First-principles data

1. [MnF₃(H₂O)₃] species in an aqueous medium, high-spin octahedral, S = 2: B3LYP-D4/C-PCM with 12 explicit outer waters mean bond length from Mn to F 1.853 Å, mean bond length from Mn to water 2.181 Å, number of hydrogen bonds donated to the outer waters 5, number of hydrogen bonds accepted from the outer waters 5
2. aqueous species MnF₄(H₂O)₂²⁻, octahedral, spin multiplicity 6: B3LYP-D4/C-PCM with 12 explicit outer waters mean bond length from Mn to F 2.132 Å, mean bond length from Mn to water 2.280 Å, number of hydrogen bonds donated to the outer waters 4, number of hydrogen bonds accepted from the outer waters 9
3. [MnF₆]³⁻(aq), high-spin octahedral, S = 2: B3LYP-D4/C-PCM with 12 explicit outer waters mean bond length from Mn to F 1.977 Å, number of hydrogen bonds donated to the outer waters 0.00, number of hydrogen bonds accepted from the outer waters 10
4. aqueous species MnF₅(H₂O)²⁻, high-spin octahedral, S = 2: B3LYP-D4/C-PCM with 12 explicit outer waters mean bond length from Mn to F 1.925 Å, mean bond length from Mn to water 2.324 Å, number of hydrogen bonds donated to the outer waters 1, number of hydrogen bonds accepted from the outer waters 8